| Compound | Symmetry | Method | Result |
|---|---|---|---|
| TaNbTe8 | P422 | PET-MAD-S 1.6 (machine-learned potential) | wavenumber of the lowest-lying optical phonon at the Brillouin zone centre (negative if imaginary) 61.90 cm^-1 |
| orthorhombic Sn3ZnO4 | Pmm2 | PBE+D3(BJ) | wavenumber of the lowest-lying optical phonon at the Brillouin zone centre (negative if imaginary) 59.11 cm^-1; average high-frequency dielectric constant 7.304; long-wavelength refractive index n∞ averaged over polarisation directions 2.703 |
| orthorhombic WMoGeSi3 | Amm2 | PBEsol | wavenumber of the lowest-lying optical phonon at the Brillouin zone centre (negative if imaginary) 166.4 cm^-1 |
| CoAg | P-6m2 | PET-OMat-S (machine-learned potential) | wavenumber of the lowest-lying optical phonon at the Brillouin zone centre (negative if imaginary) 84.42 cm^-1 |
| trigonal Ti3CN2 | P-3m1 | PET-MAD-S 1.6 (machine-learned potential) | wavenumber of the lowest-lying optical phonon at the Brillouin zone centre (negative if imaginary) 173.5 cm^-1 |
| orthorhombic Ta2WCN2 | Amm2 | PET-MAD-S 1.6 (machine-learned potential) | wavenumber of the lowest-lying optical phonon at the Brillouin zone centre (negative if imaginary) 129.7 cm^-1 |
| SnSi3CGe3 | Cm | SevenNet-0 (machine-learned potential) | wavenumber of the lowest-lying optical phonon at the Brillouin zone centre (negative if imaginary) 76.53 cm^-1 |
| tetragonal ordered RbCl0.5I0.5 | P4/mmm | PET-OMat-S+D3(BJ) (machine-learned potential) | wavenumber of the lowest-lying optical phonon at the Brillouin zone centre (negative if imaginary) 44.34 cm^-1 |
| AuCuSn2 | P-3m1 | PBE | wavenumber of the lowest-lying optical phonon at the Brillouin zone centre (negative if imaginary) 77.16 cm^-1 |
| monoclinic BiNbO4 | P2/c | PBE | wavenumber of the lowest-lying optical phonon at the Brillouin zone centre (negative if imaginary) 55.45 cm^-1; average high-frequency dielectric constant 6.812; long-wavelength refractive index n∞ averaged over polarisation directions 2.610 |
| Ba4Sr | I4/m | PBE | wavenumber of the lowest-lying optical phonon at the Brillouin zone centre (negative if imaginary) 62.01 cm^-1 |
| orthorhombic Zn2SiO4 | Pbam | SevenNet-0 (machine-learned potential) | wavenumber of the lowest-lying optical phonon at the Brillouin zone centre (negative if imaginary) 47.64 cm^-1 |